DFT results

- rutile O$_{2}$Sn, Os-for-Sn substitution, charge +1, spin 3/2, about D2h symmetry, nucleus: Sn with 6 O at 2.05 to 2.11 Å, 3.21 Å from the atom with the most spin, mean of 2 alike: HSE06 N↑ − N↓ in the atom's Voronoi cell 0.015 electrons, PAW-sphere s spin population of the atom 0.014 electrons, net p-electron spin within the atom's projector augmented-wave sphere 0.009 electrons, N$_{d}$↑ − N$_{d}$↓ in the atom's PAW sphere 0.003 electrons, N$_{f}$↑ − N$_{f}$↓ in the atom's PAW sphere 0.001 electrons
- 3C-SiC (space group F-43m), Zn on Si's site, 3C polytype, charge 0, spin 1, about C3v symmetry, nucleus: C with 3 Si at 1.85 to 1.87 Å and 1 Zn at 2.09 Å, with the most spin, mean of 3 alike: DD-PBE0 on HSE06 geometries ¹³C isotropic hyperfine parameter a$_{iso}$ 17.7 MHz, ¹³C anisotropic hyperfine parameter b (A∥ = a + 2b) 17.1 MHz, N↑ − N↓ in the atom's Voronoi cell 0.374 electrons
- tetragonal IrO$_{2}$ (space group No. 136), interstitial P, under 1 bar each of PH3 and H2, if no compound forms: r2SCAN+rVV10 on rescaled r2SCAN geometries (remark: not checked against measurements) log₁₀ solubility of P (P/host atomic ratio) at 100 °C -20.9, log₁₀ solubility of P (P/host atomic ratio) at 400 °C -11.5, log₁₀ solubility of P (P/host atomic ratio) at 800 °C -7.1
- reaction Ru(PhEt)(chd)* → Ru(chd)* + PhEt* on Ru(10-15) precovered with 5.9 NH per nm², 1.69 nm² cell, PhEt: ethylbenzene, chd: 1,3-cyclohexadiene: r2SCAN+rVV10//rev-vdW-DF2 (remark: the same calculation in rev-vdW-DF2 missed its lab check on clean surfaces' barriers; the layer rearranges into a higher form than its reference, and a lower one may exist; the search may have missed a lower arrangement of the layer; the clean surface's value is doubtful) TS energy shift, covered minus clean surface, gas-referenced 3.11 eV
- diamond(110) otherwise covered with H, reaction SiH3* → SiH2* + H* (decomposition of an adsorbed fragment; the group's H moves to a surface C atom that is bonded to its site) at two bonded surface atoms (C-SiH3 and bare C), 1.07 nm² cell: HSE06-D3(BJ)//r2SCAN+rVV10 (remark: r2SCAN+rVV10 missed its lab check on barriers; the reference surface relaxed to a lower form) E$_{a}$ 1.00 eV, E$_{a}$,rev 1.22 eV
- a-InGaZnO (In:Ga:Zn = 3:2:1), hydroxyl's O at interstitial H (charge -1; with two electrons trapped on metals): r²SCAN (remark: such values missed their lab check; a learned potential made the glass; most sites may ionize in a larger cell; some sites aren't minima in HSE06; some sites include a lasting rearrangement of the glass; most sites are probably less stable than at charge +1) site-averaged magnitude of C_Q for ¹⁷O (32 sites) 5.50 MHz, 32-site minimum of the magnitude of C_Q = eQV_zz/h for O-17 3.32 MHz, ¹⁷O NMR quadrupolar coupling magnitude abs(C_Q), highest of 32 sites 7.07 MHz, standard deviation (1σ) of the magnitude of the ¹⁷O quadrupolar coupling constant C_Q over 32 sites 0.99 MHz, average absolute ¹⁷O quadrupole coupling constant C_Q for the 9 sites where O is bonded to 2 In and 1 Ga 5.33 MHz, average absolute ¹⁷O quadrupole coupling constant C_Q for the 3 sites where O is bonded to 2 In and 1 Zn 5.67 MHz
- clean Si(100)-p(2×2) (buckled dimers) + 13.5 F/nm², one impact of a neutral 50 eV Ar atom, incident at 30° from the normal, on a line that passes 1.53 Å from F 1.0 Å above the top and 1.74 Å from F 0.9 Å above the top, slab at 0 K, depths below the host's highest atom, negative above it: r2SCAN molecular dynamics (remark: one trajectory, not a mean) slab KE at t = 27 fs 3.91 eV, slab KE at t = 32.3 fs 12.56 eV, slab KE at t = 36.2 fs 20.75 eV, slab KE at t = 74.3 fs 27.46 eV, slab KE at t = 226.9 fs 14.55 eV, slab KE at t = 319.3 fs 14.10 eV
- Hg-substituted InAs (F-43m, 1.56% Hg occupancy on the In site, 2.8×10²⁰ cm⁻³), periodic array of neutral dopants, at the undoped r2SCAN+rVV10 lattice, no spin-orbit coupling: r²SCAN (remark: the same calculation in HSE06 missed its lab check) absorption-edge blueshift 0.196 eV, optical m* for p-type carriers 0.488 m_0, unscreened plasma frequency 0.886 eV